DFT results

Compound	Symmetry	Case	Functional	Remark	Result
SrRu2P2	I4/mmm	(103) surface, ending in Ru over P	DFT (r2SCAN)	-	work function 3.84 eV
bixbyite scandium oxide	-	N_i diffusion, charge state -3	DFT (r2SCAN)	In r2SCAN a form with the displaced host atom further from the guest, or the host further rearranged, lies up to 0.3 eV below the lowest compact form	Em (3D) 2.24 eV
monoclinic Sr2ScSbO6	-	O-site F, Wyckoff position 4e (0.2, 0.01, 0.26), at the chemical potential limit most favorable to the defect	r2SCAN with HSE06 band edges	-	energy of defect formation with the Fermi level at the gap centre 0.74 eV
half-Heusler TiPtSn	-	(100) facet, TiSn termination above Pt	DFT (r2SCAN)	-	work function 3.96 eV
gallium nitride	-	complex formed by Ga-site Li and interstitial F	hybrid DFT (HSE06)	Li_Ga–F_i can rearrange into a lower defect; shallow levels aren't counted	minimum stable defect charge q -3 e
ordered SnTe0.75Se0.25	Cmmm	(001) facet, half a plane of Sn2Te2 termination above Sn2TeSe	r2SCAN+rVV10	-	isotropic part of the surface stress tensor (positive for tension) 0.2 N/m
potassium difluorophosphate	Pnma	(100) facet, half a plane of F termination above K, from the bulk band edges	hybrid DFT (HSE06)	-	valence band maximum below the vacuum level 8.29 eV
Zn3BeTe4	P-43m	Te-site vacancy, growth conditions giving the lowest defect formation energy	r2SCAN+rVV10 with HSE06 band edges	further charges may be stable	energy of defect formation with the Fermi level at the gap centre 2.64 eV
RhSbP	P21/c	P-site O, growth conditions giving the lowest defect formation energy	r2SCAN with HSE06 band edges	-	formation energy at the VBM for charge state +1 2.25 eV; formation energy at the VBM for charge state 0 2.68 eV; formation energy at the VBM for charge state -1 3.12 eV
chalcopyrite beryllium silicon nitride	I-42d	Be-site Li, growth conditions giving the lowest defect formation energy	r2SCAN with HSE06 band edges	further charges may be stable	energy of defect formation with the Fermi level at the gap centre 1.63 eV
Te2O3F2	P-1	(1-10) facet, O termination above O and TeF, from the bulk band edges	hybrid DFT (HSE06)	-	electron affinity 2.56 eV
scandium monotelluride	P63/mmc	Sc vacancy hopping, path: the easiest	r2SCAN on a learned potential's paths	-	migration energy barrier 1.51 eV
Ca2YW2O8(AsO4)	I41/a	(103) facet, Ca2YO2 termination above O	DFT (r2SCAN)	-	computed surface gap 3.89 eV
ordered Mg0.25Zn0.75Se	P-43m	interstitial H, growth conditions giving the lowest defect formation energy	r2SCAN with HSE06 band edges	-	formation energy at the VBM for charge state +1 0.57 eV; formation energy at the VBM for charge state -1 4.03 eV
AgAuP3	C2/m	(111) facet, half a plane of Ag termination above P	DFT (r2SCAN)	-	isotropic part of the surface stress tensor (positive for tension) 0.5 N/m
B-tantalum pentoxide	-	Ta-site Er	r2SCAN with HSE06 band edges	further charges may be stable	ZPL (e⁻ capture at q = -1) 3.51 eV; reorganization energy for electron capture by the q = -1 defect 1.32 eV; mean phonon energy of the q → q − 1 electron-capture transition with q = -1 52 meV; S (Huang–Rhys, lower bound) for e⁻ capture at q = -1 25.2; classical nonradiative multiphonon (NMP) barrier for electron capture in charge state -1 0.91 eV; luminescence band maximum for radiative capture of an electron by the defect with charge -1 2.19 eV
HfZrO4	Pc	Mg on Hf's site next to Y on Hf's site, an ordered alloy	hybrid DFT (HSE06)	Mg_Hf–Y_Hf can rearrange into a lower defect	(0/-) thermodynamic transition level above the valence band edge 0.90 eV; (0/-) thermodynamic transition level below the conduction band edge 4.68 eV
SrBiSe2F	P4/nmm	F-site vacancy, growth conditions giving the lowest defect formation energy	r2SCAN+rVV10 with HSE06 band edges	By its imaginary polar vibration the perfect crystal would distort at 0 K, and these numbers are for the undistorted form	formation energy at the VBM for charge state +1 -0.20 eV; formation energy at the VBM for charge state 0 0.80 eV
Au3ScO6	P-1	interstitial Au, in equilibrium with the host's decomposition products	r2SCAN with HSE06 band edges	further charges may be stable	formation energy at the VBM for charge state +3 1.22 eV; formation energy at the VBM for charge state +2 1.77 eV; formation energy at the VBM for charge state +1 2.47 eV; formation energy at the VBM for charge state 0 3.50 eV; formation energy at the VBM for charge state -1 5.35 eV
CePt2B	P6222	(0001) facet, B termination above CePt2 and, on the other side, CePt2 termination above B	DFT (r2SCAN)	-	surface energy averaged over both terminations 1.54 J m-2; average tensile surface stress (τ11 + τ22)/2 0.7 N/m
Ag2CuAsO4	P1	Ag-site vacancy, Wyckoff site 1a, x = 0.17, y = 0.75, z = 0.53	r2SCAN with HSE06 band edges	further charges may be stable	no. of unpaired e⁻ (charge 0) 1; no. of unpaired e⁻ (charge -1) 0.00
monoclinic hafnium oxide	-	complex formed by Hf-site Ca and Hf-site Ca	hybrid DFT (HSE06)	-	binding energy (EF = Ev + Eg/2, isolated defects minus complex) -0.77 eV; binding energy (n-type limit, EF = Ec, isolated defects minus complex) -0.77 eV
silver indium telluride	I-42d	antisite In on the Te sublattice	r2SCAN+rVV10 with HSE06 band edges	-	(+/0) thermodynamic transition level above the valence band edge 0.50 eV; (+/0) thermodynamic transition level below the conduction band edge 0.49 eV; (0/-) thermodynamic transition level above the valence band edge 0.80 eV; (0/-) thermodynamic transition level below the conduction band edge 0.19 eV
CaAl2SiO6	Cc	self-trapped hole	DFT (r2SCAN)	-	polaron self-trapping energy 1.09 eV; trap level above the valence band edge 2.46 eV; lattice deformation energy 1.37 eV; hopping barrier 0.36 eV
Ca2Al2O5	Ima2	Cr on Al's site, site 4a at 0 0 0.49	hybrid DFT (HSE06)	-	photoluminescence linewidth at 300 K for recombination of a valence-band hole with the defect in charge state -1 0.85 eV
KErO2	R-3m	Co on Er's site, in the growth that favours it most	r2SCAN with HSE06 band edges	further charges may be stable	energy of defect formation with the Fermi level at the gap centre 1.06 eV
BaSn2O3	C2/c	O-site F, 4e site (0, 0.63, 0.25)	r2SCAN with HSE06 band edges	-	(+/-) thermodynamic transition level above the valence band edge 1.28 eV; (+/-) thermodynamic transition level below the conduction band edge 0.45 eV
SrSeO3	P21/c	S on O's site, site 4e at 0.35 -0.06 0.77, in the growth that favours it most	r2SCAN+rVV10 with HSE06 band edges	further charges may be stable	energy of defect formation with the Fermi level at the gap centre 3.33 eV
diamond (carbon)	-	complex formed by P on a lattice site and Si on a lattice site	hybrid DFT (HSE06)	the host may rearrange around P_C–Si_C(-3)	net spin moment at charge -3 0 Bohr magnetons
Y2P4O13	C2221	(010) facet, 2 O termination above P2O2, from the bulk band edges	DFT (r2SCAN)	-	valence band maximum below the vacuum level 8.85 eV
RbAgSe4	P212121	Se-site I, Wyckoff site 4a, (x, y, z) = (0.19, 0.86, 0.1), atomic chemical potentials minimizing the defect formation energy	r2SCAN+rVV10 with HSE06 band edges	-	formation energy at the VBM for charge state +1 0.48 eV; formation energy at the VBM for charge state 0 1.29 eV; formation energy at the VBM for charge state -1 2.31 eV
K4Ge(P2S6)2	C2/c	(110) facet, S termination above K and 2 S	r2SCAN+rVV10	-	specific surface energy 0.18 J m-2